Relaxed structures from a DFT study of Hf at the coincidence interface of Cu(111) with Ti-terminated TiN(111)

They can include metastable forms and reference structures, such as a clean host or a free molecule. Learned potentials proposed many of the starting structures, and made any amorphous part.

A periodic cell (Cu83HfN27Ti36), relaxed in r2SCAN with the first 30 atoms held:
147
Lattice="7.5849 4.3791 0 -7.5849 4.3791 0 0 0 24.2582" pbc="T T T"
N 0.834 1.48 19.421
N -1.695 2.94 19.379
N 3.362 2.94 19.379
N -4.223 4.399 19.422
N 0.834 4.399 19.422
N 5.89 4.399 19.422
N -1.695 5.859 19.421
N 3.362 5.859 19.421
N 0.834 7.319 19.379
Ti -2.522 1.507 20.564
Ti 2.535 1.507 20.564
Ti -0.041 2.94 20.564
Ti 5.016 2.94 20.564
Ti -2.522 4.372 20.564
Ti 2.535 4.372 20.564
Ti 0.006 5.886 20.564
Ti 2.488 7.319 20.564
Ti 0.006 8.751 20.564
Cu -0.501 0.865 22.843
Cu -4.088 2.943 22.843
Cu -1.695 2.94 22.771
Cu 0.969 2.943 22.843
Cu 3.362 2.94 22.771
Cu -5.552 5.01 22.843
Cu -0.495 5.01 22.843
Cu 4.561 5.01 22.843
Cu -3.029 5.244 22.843
Cu 2.027 5.244 22.843
Cu -1.56 7.322 22.843
Cu 0.834 7.319 22.771
Cu -2.934 2.189 0.646
Cu -0.42 2.242 0.644
Cu 2.123 2.189 0.644
Cu -6.779 4.391 0.645
Cu -4.222 4.402 0.647
Cu -1.722 4.391 0.647
Cu 0.836 4.398 0.647
Cu 3.335 4.392 0.647
Cu 5.896 4.402 0.647
Cu -2.948 6.621 0.647
Cu -0.405 6.568 0.646
Cu 2.109 6.62 0.646
Cu -1.686 1.485 2.704
Cu 0.838 1.48 2.689
Cu -5.487 3.673 2.704
Cu -2.969 3.671 2.699
Cu -0.431 3.675 2.705
Cu 2.1 3.666 2.705
Cu 4.638 3.682 2.699
Cu -4.214 5.863 2.705
Cu -1.691 5.859 2.701
Cu 0.844 5.85 2.698
Cu 3.366 5.859 2.703
Cu -0.429 8.044 2.706
Cu -0.424 0.754 4.748
Cu 0.84 2.942 4.747
Cu -1.712 2.957 4.74
Cu 3.392 2.957 4.739
Cu -5.481 5.131 4.747
Cu 0.841 7.294 4.74
Cu -4.225 2.944 4.771
Cu -2.96 5.137 4.769
Cu -0.424 5.124 4.768
Cu 2.107 5.122 4.77
Cu 4.641 5.139 4.77
Cu -1.681 7.325 4.769
Cu -2.968 2.232 6.828
Cu -0.46 2.235 6.768
Cu 2.146 2.237 6.767
Cu -6.74 4.357 6.768
Cu -4.235 4.414 6.844
Cu -1.702 4.411 6.823
Cu 0.845 4.38 6.843
Cu 3.396 4.411 6.828
Cu 5.919 4.417 6.845
Cu -2.933 6.602 6.823
Cu -0.42 6.575 6.823
Cu 2.102 6.568 6.827
Cu -1.784 1.497 8.918
Hf 0.845 1.484 8.939
Cu -5.434 3.578 8.916
Cu 4.647 3.647 8.905
Cu -2.933 3.696 8.905
Cu -0.46 3.719 8.897
Cu 2.165 3.756 8.917
Cu -4.153 5.874 8.9
Cu -1.683 5.864 8.9
Cu 0.818 5.868 8.905
Cu 3.374 5.861 8.898
Cu -0.44 7.997 8.9
Cu -4.033 2.909 10.997
Cu 4.526 4.989 10.993
Cu -0.48 5.056 10.983
Cu -2.976 5.227 10.987
Cu 2.048 5.3 10.996
Cu -1.585 7.306 10.989
Cu -0.575 0.824 11.055
Cu 3.357 2.897 11.063
Cu -1.639 2.951 11.062
Cu 0.982 3.047 11.056
Cu -5.447 4.954 11.05
Cu 0.815 7.355 11.062
Ti -2.52 1.508 13.27
Ti 2.535 1.518 13.285
Ti -0.048 2.928 13.285
Ti 5.016 2.942 13.273
Ti -2.524 4.363 13.273
Ti 2.538 4.367 13.27
Ti 0.014 5.883 13.272
Ti 2.488 7.314 13.27
Ti 0.02 8.741 13.285
N -0.847 1.462 14.438
N -3.392 2.937 14.428
N 1.663 2.941 14.438
N -5.896 4.408 14.436
N -0.847 4.406 14.427
N 4.212 4.408 14.427
N -3.373 5.848 14.427
N 1.684 5.845 14.428
N -0.861 7.315 14.428
Ti -4.221 4.397 15.645
Ti 0.834 4.399 15.645
Ti 5.891 4.397 15.645
Ti -1.693 5.857 15.646
Ti 3.363 5.857 15.645
Ti 0.835 1.478 15.653
Ti -1.695 2.938 15.654
Ti 3.364 2.939 15.654
Ti 0.836 7.316 15.654
N -0.009 0.018 16.92
N -2.537 1.478 16.919
N 2.521 1.479 16.92
N -5.064 2.938 16.919
N -0.009 2.939 16.92
N 5.048 2.938 16.918
N -2.536 4.398 16.918
N 2.519 4.399 16.919
N -0.009 5.858 16.918
Ti -0.85 1.474 18.189
Ti -3.385 2.939 18.188
Ti 1.671 2.939 18.188
Ti -5.905 4.403 18.188
Ti -0.849 4.403 18.188
Ti 4.207 4.403 18.188
Ti -3.378 5.854 18.188
Ti 1.679 5.854 18.188
Ti -0.858 7.318 18.188

A periodic cell (Cu83HfN27Ti36), relaxed in r2SCAN with the first 30 atoms held:
147
Lattice="7.5849 4.3791 0 -7.5849 4.3791 0 0 0 24.2582" pbc="T T T"
N 0.834 1.48 19.421
N -1.695 2.94 19.379
N 3.362 2.94 19.379
N -4.223 4.399 19.422
N 0.834 4.399 19.422
N 5.89 4.399 19.422
N -1.695 5.859 19.421
N 3.362 5.859 19.421
N 0.834 7.319 19.379
Ti -2.522 1.507 20.564
Ti 2.535 1.507 20.564
Ti -0.041 2.94 20.564
Ti 5.016 2.94 20.564
Ti -2.522 4.372 20.564
Ti 2.535 4.372 20.564
Ti 0.006 5.886 20.564
Ti 2.488 7.319 20.564
Ti 0.006 8.751 20.564
Cu -0.501 0.865 22.843
Cu -4.088 2.943 22.843
Cu -1.695 2.94 22.771
Cu 0.969 2.943 22.843
Cu 3.362 2.94 22.771
Cu -5.552 5.01 22.843
Cu -0.495 5.01 22.843
Cu 4.561 5.01 22.843
Cu -3.029 5.244 22.843
Cu 2.027 5.244 22.843
Cu -1.56 7.322 22.843
Cu 0.834 7.319 22.771
Cu -2.943 2.179 0.641
Cu -0.43 2.23 0.645
Cu 2.109 2.178 0.642
Cu -6.792 4.381 0.643
Cu -4.232 4.391 0.65
Cu -1.735 4.381 0.643
Cu 0.826 4.39 0.648
Cu 3.322 4.383 0.645
Cu 5.881 4.39 0.648
Cu -2.96 6.61 0.646
Cu -0.418 6.553 0.641
Cu 2.098 6.61 0.646
Cu -1.708 1.461 2.701
Cu 0.815 1.457 2.695
Cu -2.983 3.649 2.703
Cu 2.076 3.648 2.702
Cu -5.509 3.657 2.705
Cu -0.451 3.655 2.694
Cu 4.604 3.656 2.705
Cu -4.245 5.848 2.697
Cu -1.717 5.838 2.694
Cu 0.821 5.841 2.701
Cu 3.352 5.846 2.689
Cu -0.454 8.015 2.693
Cu -0.457 0.698 4.734
Cu -1.722 2.914 4.746
Cu 0.805 2.912 4.744
Cu -3.006 5.115 4.741
Cu -0.459 5.103 4.744
Cu 2.092 5.115 4.736
Cu -4.247 2.919 4.764
Cu 3.328 2.92 4.764
Cu -5.519 5.108 4.765
Cu 4.605 5.109 4.762
Cu -1.726 7.285 4.76
Cu 0.806 7.285 4.758
Cu -0.467 2.127 6.767
Cu -2.987 2.192 6.83
Cu 2.04 2.192 6.831
Cu -6.785 4.342 6.813
Cu 5.854 4.346 6.818
Cu -4.275 4.381 6.828
Cu -1.758 4.38 6.777
Cu 0.836 4.391 6.771
Cu 3.347 4.377 6.82
Cu -0.476 6.543 6.822
Cu -3.016 6.558 6.819
Cu 2.074 6.563 6.815
Cu 0.838 1.349 8.894
Cu -1.824 1.384 8.886
Cu -5.521 3.599 8.905
Cu -3.058 3.646 8.9
Cu 2.157 3.636 8.911
Cu 4.593 3.605 8.899
Cu -4.295 5.827 8.899
Cu 3.296 5.807 8.891
Cu -1.781 5.871 8.892
Cu 0.778 5.905 8.886
Cu -0.459 8.034 8.893
Hf -0.444 3.598 8.955
Cu -0.559 0.843 10.957
Cu -4.183 2.834 10.966
Cu -5.585 4.926 11.013
Cu 4.481 4.99 10.997
Cu 1.898 5.14 10.959
Cu -3.101 5.156 10.964
Cu -1.634 7.318 10.965
Cu 1 2.8 11.052
Cu -1.802 2.901 11.136
Cu 3.367 2.889 11.074
Cu -0.649 5.07 11.077
Cu 0.768 7.266 11.074
Ti -2.522 1.493 13.288
Ti 2.541 1.507 13.282
Ti -5.091 2.942 13.27
Ti -0.043 2.949 13.275
Ti 5.023 2.938 13.27
Ti -7.564 4.376 13.26
Ti -2.511 4.376 13.27
Ti 2.548 4.37 13.262
Ti 0.026 5.89 13.305
N -0.84 1.471 14.426
N -3.384 2.939 14.43
N 1.671 2.942 14.431
N -5.897 4.41 14.43
N -0.842 4.412 14.439
N 4.215 4.404 14.434
N -3.367 5.851 14.43
N 1.696 5.85 14.435
N -0.854 7.323 14.429
Ti 0.837 1.479 15.646
Ti -4.217 4.401 15.648
Ti 5.898 4.4 15.648
Ti 3.366 5.857 15.65
Ti -1.688 2.942 15.654
Ti 3.369 2.942 15.654
Ti 0.841 4.398 15.651
Ti -1.689 5.858 15.651
Ti 0.842 7.324 15.656
N -0.006 0.021 16.919
N -2.533 1.48 16.92
N 2.523 1.48 16.919
N -5.061 2.94 16.919
N -0.006 2.94 16.919
N 5.05 2.94 16.919
N -2.534 4.4 16.919
N 2.523 4.399 16.92
N -0.004 5.861 16.921
Ti -0.848 1.476 18.189
Ti -3.383 2.94 18.187
Ti 1.673 2.939 18.188
Ti -5.905 4.403 18.188
Ti -0.849 4.403 18.189
Ti 4.208 4.403 18.189
Ti -3.377 5.855 18.189
Ti 1.68 5.855 18.189
Ti -0.856 7.319 18.188

A periodic cell (Cu83HfN27Ti36), relaxed in r2SCAN with the first 30 atoms held:
147
Lattice="7.5849 4.3791 0 -7.5849 4.3791 0 0 0 24.2582" pbc="T T T"
N 0.834 1.48 19.421
N -1.695 2.94 19.379
N 3.362 2.94 19.379
N -4.223 4.399 19.422
N 0.834 4.399 19.422
N 5.89 4.399 19.422
N -1.695 5.859 19.421
N 3.362 5.859 19.421
N 0.834 7.319 19.379
Ti -2.522 1.507 20.564
Ti 2.535 1.507 20.564
Ti -0.041 2.94 20.564
Ti 5.016 2.94 20.564
Ti -2.522 4.372 20.564
Ti 2.535 4.372 20.564
Ti 0.006 5.886 20.564
Ti 2.488 7.319 20.564
Ti 0.006 8.751 20.564
Cu -0.501 0.865 22.843
Cu -4.088 2.943 22.843
Cu -1.695 2.94 22.771
Cu 0.969 2.943 22.843
Cu 3.362 2.94 22.771
Cu -5.552 5.01 22.843
Cu -0.495 5.01 22.843
Cu 4.561 5.01 22.843
Cu -3.029 5.244 22.843
Cu 2.027 5.244 22.843
Cu -1.56 7.322 22.843
Cu 0.834 7.319 22.771
Cu -2.955 2.193 0.644
Cu -0.439 2.248 0.64
Cu 2.101 2.193 0.642
Cu -6.8 4.397 0.64
Cu -4.241 4.406 0.65
Cu -1.745 4.398 0.64
Cu 0.816 4.405 0.644
Cu 3.314 4.399 0.641
Cu 5.873 4.405 0.647
Cu -2.97 6.626 0.642
Cu -0.427 6.573 0.646
Cu 2.087 6.627 0.643
Cu -1.719 1.494 2.694
Cu 0.801 1.489 2.69
Cu -5.525 3.685 2.702
Cu -2.999 3.678 2.701
Cu -0.468 3.688 2.694
Cu 2.062 3.678 2.695
Cu 4.59 3.688 2.7
Cu -4.256 5.875 2.696
Cu -1.732 5.87 2.692
Cu 0.805 5.868 2.695
Cu 3.328 5.872 2.693
Cu -0.469 8.055 2.701
Cu -0.479 0.765 4.748
Cu -1.747 2.963 4.745
Cu 0.783 2.958 4.737
Cu 3.313 2.962 4.749
Cu 2.052 5.149 4.746
Cu -3.025 5.154 4.745
Cu -0.486 5.151 4.746
Cu 4.589 5.157 4.742
Cu 0.78 7.324 4.746
Cu -4.277 2.958 4.765
Cu -5.536 5.145 4.752
Cu -1.748 7.336 4.761
Cu -3.018 2.249 6.817
Cu -0.499 2.234 6.782
Cu 2.032 2.237 6.788
Cu -6.811 4.393 6.778
Cu -4.299 4.428 6.838
Cu -1.786 4.443 6.773
Cu 0.766 4.431 6.783
Cu 3.33 4.444 6.774
Cu 5.835 4.431 6.822
Cu -3.042 6.618 6.819
Cu -0.503 6.608 6.828
Cu 2.024 6.598 6.82
Cu 0.738 1.449 8.789
Cu -0.559 3.714 8.783
Cu 2.081 3.755 8.78
Cu -1.782 1.539 8.892
Cu -5.572 3.643 8.882
Cu -3.027 3.737 8.883
Cu 4.565 3.699 8.871
Cu -4.368 5.912 8.913
Cu -1.82 5.9 8.869
Cu 0.712 5.863 8.918
Cu 3.298 5.904 8.859
Cu -0.49 8.078 8.873
Cu -4.184 2.995 10.937
Hf 0.833 3.001 10.896
Cu -1.689 7.365 10.932
Cu -0.637 0.806 10.972
Cu 3.382 3.006 11.043
Cu -5.654 4.971 10.968
Cu -0.713 5.136 10.963
Cu 4.466 5.105 10.957
Cu -3.17 5.256 10.997
Cu 2.023 5.355 10.977
Cu -1.814 2.968 11.075
Cu 0.711 7.321 11.061
Ti -2.499 1.494 13.264
Ti 2.535 1.517 13.261
Ti 5.035 2.929 13.259
Ti -7.555 4.381 13.264
Ti -2.498 4.374 13.267
Ti 2.529 4.356 13.273
Ti 0.035 5.859 13.256
Ti 2.506 7.309 13.257
Ti -0.035 2.927 13.392
N -3.377 2.933 14.416
N -5.887 4.402 14.418
N 4.223 4.398 14.417
N -3.362 5.848 14.42
N 1.697 5.846 14.425
N -0.845 7.31 14.41
N -0.844 1.443 14.454
N 1.685 2.933 14.478
N -0.842 4.42 14.452
Ti -4.212 4.396 15.635
Ti 5.901 4.393 15.646
Ti -1.684 5.856 15.646
Ti 3.374 5.854 15.638
Ti 0.846 7.314 15.644
Ti 0.846 1.463 15.665
Ti -1.694 2.934 15.669
Ti 3.376 2.934 15.655
Ti 0.846 4.406 15.665
N -0.004 0.012 16.922
N -2.532 1.473 16.92
N 2.53 1.475 16.92
N -5.059 2.937 16.913
N -0.005 2.936 16.928
N 5.052 2.936 16.92
N -2.533 4.398 16.919
N 2.529 4.397 16.921
N -0.003 5.861 16.922
Ti -0.848 1.473 18.192
Ti -3.384 2.938 18.185
Ti 1.675 2.938 18.191
Ti -5.903 4.4 18.188
Ti -0.848 4.403 18.192
Ti 4.209 4.403 18.188
Ti -3.376 5.852 18.188
Ti 1.681 5.855 18.188
Ti -0.854 7.317 18.186

A periodic cell (Cu83HfN27Ti36), relaxed in r2SCAN with the first 30 atoms held:
147
Lattice="7.5849 4.3791 0 -7.5849 4.3791 0 0 0 24.2582" pbc="T T T"
N 0.834 1.48 19.421
N -1.695 2.94 19.379
N 3.362 2.94 19.379
N -4.223 4.399 19.422
N 0.834 4.399 19.422
N 5.89 4.399 19.422
N -1.695 5.859 19.421
N 3.362 5.859 19.421
N 0.834 7.319 19.379
Ti -2.522 1.507 20.564
Ti 2.535 1.507 20.564
Ti -0.041 2.94 20.564
Ti 5.016 2.94 20.564
Ti -2.522 4.372 20.564
Ti 2.535 4.372 20.564
Ti 0.006 5.886 20.564
Ti 2.488 7.319 20.564
Ti 0.006 8.751 20.564
Cu -0.501 0.865 22.843
Cu -4.088 2.943 22.843
Cu -1.695 2.94 22.771
Cu 0.969 2.943 22.843
Cu 3.362 2.94 22.771
Cu -5.552 5.01 22.843
Cu -0.495 5.01 22.843
Cu 4.561 5.01 22.843
Cu -3.029 5.244 22.843
Cu 2.027 5.244 22.843
Cu -1.56 7.322 22.843
Cu 0.834 7.319 22.771
Cu -2.928 2.188 0.637
Cu -0.416 2.242 0.637
Cu 2.127 2.188 0.64
Cu -6.775 4.391 0.643
Cu -4.217 4.402 0.643
Cu -1.719 4.391 0.638
Cu 0.842 4.401 0.642
Cu 3.338 4.393 0.642
Cu 5.896 4.399 0.642
Cu -2.943 6.62 0.641
Cu -0.4 6.567 0.641
Cu 2.114 6.621 0.642
Cu -1.676 1.479 2.689
Cu 0.842 1.483 2.683
Cu -5.478 3.678 2.697
Cu -2.952 3.667 2.689
Cu -0.418 3.677 2.689
Cu 2.109 3.668 2.697
Cu 4.636 3.673 2.697
Cu -4.207 5.863 2.696
Cu -1.681 5.854 2.683
Cu 0.855 5.861 2.696
Cu 3.38 5.863 2.683
Cu -0.423 8.043 2.697
Cu -0.414 0.746 4.742
Cu -4.209 2.947 4.743
Cu -1.677 2.943 4.722
Cu 0.855 2.946 4.74
Cu -5.484 5.144 4.739
Cu -2.946 5.133 4.739
Cu -0.405 5.133 4.741
Cu 2.135 5.141 4.739
Cu 4.647 5.127 4.741
Cu -1.679 7.301 4.74
Cu 3.38 2.944 4.76
Cu 0.852 7.323 4.754
Cu -2.935 2.215 6.767
Cu -0.404 2.211 6.764
Cu 2.111 2.23 6.823
Cu -6.735 4.408 6.815
Cu -4.235 4.428 6.771
Cu -1.668 4.406 6.764
Cu 0.9 4.424 6.768
Cu 3.407 4.407 6.825
Cu 5.915 4.357 6.77
Cu -2.939 6.575 6.824
Cu -0.404 6.582 6.814
Cu 2.133 6.598 6.814
Cu -0.337 3.694 8.749
Cu -1.675 1.42 8.752
Cu -2.978 3.72 8.754
Cu 0.833 1.506 8.884
Cu 4.671 3.616 8.888
Cu -5.476 3.666 8.872
Cu 2.169 3.714 8.891
Cu -1.661 5.825 8.887
Cu -4.246 5.88 8.887
Cu 0.874 5.884 8.87
Cu 3.431 5.884 8.887
Cu -0.386 8.037 8.873
Cu -0.434 0.737 10.933
Hf -1.662 2.945 10.877
Cu -4.182 3.003 10.947
Cu -5.545 5.059 10.95
Cu -0.339 5.098 10.93
Cu 1.031 2.964 10.98
Cu 4.608 4.972 10.967
Cu -3.019 5.273 10.97
Cu 2.131 5.261 10.956
Cu -1.545 7.273 10.966
Cu 3.392 2.944 11.052
Cu 0.867 7.323 11.079
Ti -2.528 1.502 13.296
Ti 2.539 1.508 13.266
Ti -0.032 2.932 13.3
Ti 5.013 2.939 13.267
Ti -2.522 4.375 13.296
Ti 2.534 4.363 13.267
Ti -0.001 5.879 13.27
Ti 2.496 7.311 13.271
Ti 0.004 8.754 13.269
N -0.849 1.467 14.444
N -3.391 2.938 14.446
N 1.675 2.936 14.439
N -5.903 4.403 14.423
N -0.846 4.405 14.444
N 4.205 4.399 14.435
N 1.678 5.847 14.425
N -3.379 5.855 14.436
N -0.861 7.318 14.427
Ti 0.834 7.317 15.649
Ti 0.837 1.476 15.653
Ti -1.694 2.938 15.672
Ti 3.362 2.938 15.657
Ti -4.226 4.399 15.651
Ti 0.836 4.399 15.652
Ti 5.89 4.394 15.652
Ti -1.696 5.861 15.652
Ti 3.358 5.854 15.653
N -0.009 0.018 16.918
N -2.539 1.476 16.923
N 2.519 1.478 16.922
N -5.067 2.938 16.918
N -0.007 2.938 16.924
N 5.047 2.938 16.923
N -2.539 4.4 16.923
N 2.518 4.398 16.923
N -0.008 5.859 16.918
Ti -0.85 1.475 18.191
Ti -3.386 2.939 18.19
Ti 1.671 2.939 18.19
Ti -5.906 4.402 18.188
Ti -0.849 4.403 18.191
Ti 4.207 4.403 18.19
Ti -3.379 5.854 18.19
Ti 1.678 5.854 18.189
Ti -0.857 7.318 18.189

A periodic cell (Cu84HfN27Ti36), relaxed in r2SCAN with the first 30 atoms held:
148
Lattice="7.5849 4.3791 0 -7.5849 4.3791 0 0 0 24.2582" pbc="T T T"
N 0.834 1.48 19.421
N -1.695 2.94 19.379
N 3.362 2.94 19.379
N -4.223 4.399 19.422
N 0.834 4.399 19.422
N 5.89 4.399 19.422
N -1.695 5.859 19.421
N 3.362 5.859 19.421
N 0.834 7.319 19.379
Ti -2.522 1.507 20.564
Ti 2.535 1.507 20.564
Ti -0.041 2.94 20.564
Ti 5.016 2.94 20.564
Ti -2.522 4.372 20.564
Ti 2.535 4.372 20.564
Ti 0.006 5.886 20.564
Ti 2.488 7.319 20.564
Ti 0.006 8.751 20.564
Cu -0.501 0.865 22.843
Cu -4.088 2.943 22.843
Cu -1.695 2.94 22.771
Cu 0.969 2.943 22.843
Cu 3.362 2.94 22.771
Cu -5.552 5.01 22.843
Cu -0.495 5.01 22.843
Cu 4.561 5.01 22.843
Cu -3.029 5.244 22.843
Cu 2.027 5.244 22.843
Cu -1.56 7.322 22.843
Cu 0.834 7.319 22.771
Cu -2.934 2.187 0.63
Cu -0.419 2.243 0.62
Cu 2.127 2.187 0.62
Cu -6.779 4.388 0.621
Cu -4.221 4.4 0.627
Cu -1.726 4.392 0.631
Cu 0.838 4.396 0.628
Cu 3.338 4.393 0.63
Cu 5.897 4.401 0.627
Cu -2.942 6.623 0.629
Cu -0.402 6.561 0.63
Cu 2.111 6.617 0.63
Cu 0.841 1.478 2.644
Cu -1.684 1.484 2.664
Cu -5.484 3.67 2.663
Cu -2.973 3.672 2.672
Cu -0.432 3.673 2.662
Cu 2.106 3.664 2.664
Cu 4.647 3.685 2.67
Cu 0.848 5.84 2.67
Cu -4.208 5.865 2.661
Cu -1.688 5.858 2.677
Cu 3.37 5.857 2.679
Cu -0.423 8.039 2.663
Cu -0.421 0.747 4.684
Cu -4.23 2.939 4.733
Cu 0.841 2.94 4.683
Cu -1.724 2.957 4.68
Cu 3.406 2.965 4.678
Cu -5.473 5.129 4.682
Cu -2.963 5.142 4.726
Cu -0.425 5.11 4.724
Cu 2.115 5.114 4.733
Cu 4.646 5.142 4.733
Cu -1.666 7.323 4.725
Cu 0.848 7.276 4.678
Cu -0.5 2.256 6.646
Cu 2.195 2.261 6.642
Cu -6.734 4.304 6.644
Cu -2.964 2.214 6.792
Cu -4.233 4.401 6.793
Cu -1.7 4.401 6.761
Cu 0.86 4.377 6.791
Cu 3.391 4.415 6.793
Cu 5.919 4.42 6.793
Cu -2.933 6.607 6.762
Cu -0.406 6.572 6.759
Cu 2.121 6.57 6.792
Cu 0.853 1.479 8.341
Cu -1.677 5.861 8.731
Cu -2.936 3.659 8.812
Cu -0.354 3.652 8.842
Cu 4.632 3.671 8.818
Cu -4.247 5.818 8.843
Cu 0.859 5.87 8.808
Cu -0.428 8.107 8.844
Cu -1.663 1.53 8.915
Cu 2.152 3.633 8.916
Cu -5.518 3.657 8.918
Cu 3.381 5.858 8.86
Hf 0.846 1.475 10.75
Cu -2.736 5.01 10.811
Cu -0.408 5.365 10.803
Cu -1.882 7.202 10.818
Cu -3.325 2.515 11.011
Cu 3.83 4.569 11.02
Cu 2.036 6.1 11.011
Cu 3.289 2.377 11.11
Cu -1.157 3.143 11.107
Cu 0.414 7.67 11.111
Cu 1.301 3.888 11.212
Cu -4.87 4.256 11.215
Cu 6.111 5.047 11.214
Ti 0.014 0.031 13.325
Ti -2.541 1.489 13.305
Ti 2.498 1.488 13.325
Ti -0.005 2.908 13.324
Ti 5.044 2.953 13.265
Ti -2.549 4.383 13.261
Ti 2.536 4.393 13.308
Ti 0.007 5.852 13.261
Ti 2.511 7.304 13.305
N -3.384 2.944 14.45
N -0.854 4.4 14.423
N 1.672 5.848 14.45
N -3.374 5.856 14.425
N -0.853 7.311 14.425
N -0.856 1.476 14.473
N 1.679 2.941 14.474
N -5.904 4.392 14.474
N 4.215 4.396 14.452
Ti -1.693 5.856 15.643
Ti 0.835 1.478 15.691
Ti -1.696 2.949 15.668
Ti 3.374 2.934 15.67
Ti -4.214 4.398 15.662
Ti 0.83 4.403 15.662
Ti 5.889 4.39 15.663
Ti 3.363 5.857 15.665
Ti 0.827 7.309 15.669
N -0.01 0.014 16.934
N -2.536 1.478 16.927
N 2.524 1.48 16.934
N -5.066 2.939 16.927
N -0.012 2.941 16.934
N 5.051 2.935 16.928
N -2.536 4.401 16.928
N 2.519 4.397 16.927
N -0.012 5.857 16.927
Ti -0.851 1.474 18.197
Ti -3.385 2.939 18.194
Ti 1.672 2.94 18.196
Ti -5.905 4.402 18.197
Ti -0.85 4.404 18.192
Ti 4.207 4.402 18.194
Ti -3.377 5.853 18.193
Ti 1.678 5.854 18.194
Ti -0.858 7.317 18.192

A periodic cell (Cu84HfN27Ti36), relaxed in r2SCAN with the first 30 atoms held:
148
Lattice="7.5849 4.3791 0 -7.5849 4.3791 0 0 0 24.2582" pbc="T T T"
N 0.834 1.48 19.421
N -1.695 2.94 19.379
N 3.362 2.94 19.379
N -4.223 4.399 19.422
N 0.834 4.399 19.422
N 5.89 4.399 19.422
N -1.695 5.859 19.421
N 3.362 5.859 19.421
N 0.834 7.319 19.379
Ti -2.522 1.507 20.564
Ti 2.535 1.507 20.564
Ti -0.041 2.94 20.564
Ti 5.016 2.94 20.564
Ti -2.522 4.372 20.564
Ti 2.535 4.372 20.564
Ti 0.006 5.886 20.564
Ti 2.488 7.319 20.564
Ti 0.006 8.751 20.564
Cu -0.501 0.865 22.843
Cu -4.088 2.943 22.843
Cu -1.695 2.94 22.771
Cu 0.969 2.943 22.843
Cu 3.362 2.94 22.771
Cu -5.552 5.01 22.843
Cu -0.495 5.01 22.843
Cu 4.561 5.01 22.843
Cu -3.029 5.244 22.843
Cu 2.027 5.244 22.843
Cu -1.56 7.322 22.843
Cu 0.834 7.319 22.771
Cu -2.912 2.177 0.627
Cu -0.399 2.238 0.631
Cu 2.144 2.182 0.619
Cu -6.757 4.386 0.625
Cu -4.2 4.392 0.625
Cu -1.707 4.387 0.626
Cu 0.854 4.396 0.634
Cu 3.353 4.383 0.625
Cu 5.918 4.397 0.635
Cu -2.923 6.617 0.621
Cu -0.381 6.562 0.627
Cu 2.131 6.611 0.632
Cu -1.643 1.471 2.684
Cu 0.879 1.473 2.657
Cu -2.924 3.647 2.665
Cu -5.442 3.661 2.664
Cu -0.405 3.674 2.671
Cu 2.133 3.655 2.663
Cu 4.675 3.664 2.661
Cu -4.171 5.849 2.651
Cu 0.881 5.85 2.684
Cu 3.405 5.832 2.665
Cu -1.648 5.853 2.657
Cu -0.375 8.043 2.671
Cu -0.349 0.749 4.727
Cu -4.164 2.882 4.688
Cu -1.646 2.928 4.729
Cu 0.862 2.949 4.678
Cu 3.43 2.929 4.677
Cu -5.418 5.114 4.685
Cu -2.888 5.109 4.683
Cu -0.376 5.126 4.733
Cu 2.153 5.103 4.731
Cu 4.696 5.098 4.722
Cu -1.596 7.32 4.683
Cu 0.917 7.309 4.726
Cu 2.104 2.248 6.633
Cu -2.808 6.603 6.648
Cu -4.125 4.289 6.658
Cu -2.87 2.169 6.766
Cu -0.347 2.217 6.777
Cu -6.628 4.388 6.785
Cu -1.611 4.387 6.794
Cu 0.901 4.396 6.803
Cu 3.431 4.364 6.773
Cu 5.999 4.388 6.763
Cu -0.315 6.58 6.771
Cu 2.179 6.555 6.798
Cu -4.185 5.84 8.369
Cu 0.972 1.429 8.834
Cu -1.551 1.488 8.762
Cu 4.674 3.633 8.787
Cu 3.49 5.835 8.803
Cu -1.604 5.885 8.821
Cu -0.31 8.011 8.792
Cu -5.315 3.624 8.922
Cu 2.177 3.607 8.903
Cu -2.813 3.69 8.859
Cu -0.308 3.678 8.895
Cu 0.962 5.816 8.873
Hf -3.751 5.724 10.746
Cu -0.359 0.602 10.818
Cu 4.866 5.338 10.79
Cu -1.847 7.517 10.903
Cu -1.134 2.79 11.024
Cu 0.334 6.895 10.984
Cu 1.341 2.194 11.142
Cu 3.284 3.733 11.1
Cu 0.868 4.427 11.074
Cu -1.353 5.101 11.15
Cu 2.519 6.05 11.051
Cu -3.414 3.244 11.185
Cu -5.715 4.203 11.246
Ti 0.004 0.013 13.26
Ti -2.549 1.493 13.26
Ti 2.519 1.486 13.348
Ti -5.068 2.939 13.325
Ti 5.014 2.901 13.276
Ti -0.018 2.96 13.301
Ti -2.559 4.404 13.333
Ti 2.485 4.396 13.307
Ti -0.013 5.852 13.287
N -0.857 1.476 14.417
N 4.197 4.4 14.419
N -0.864 7.317 14.42
N -3.383 2.931 14.463
N 1.664 2.945 14.468
N -5.923 4.398 14.465
N -0.857 4.4 14.46
N -3.385 5.858 14.497
N 1.663 5.86 14.458
Ti 5.885 4.399 15.635
Ti 0.82 1.477 15.665
Ti -1.7 2.93 15.666
Ti 3.36 2.949 15.675
Ti -4.232 4.393 15.68
Ti 0.829 4.4 15.672
Ti -1.695 5.861 15.668
Ti 3.362 5.858 15.662
Ti 0.821 7.322 15.664
N -0.018 0.019 16.925
N -2.539 1.475 16.924
N 2.513 1.482 16.933
N -5.073 2.935 16.934
N -0.015 2.939 16.932
N 5.046 2.943 16.927
N -2.538 4.397 16.933
N 2.516 4.399 16.934
N -0.014 5.862 16.933
Ti -0.853 1.474 18.189
Ti -3.386 2.938 18.196
Ti 1.669 2.939 18.198
Ti -5.909 4.403 18.196
Ti -0.851 4.403 18.197
Ti 4.207 4.404 18.192
Ti -3.379 5.855 18.197
Ti 1.677 5.854 18.195
Ti -0.86 7.32 18.193
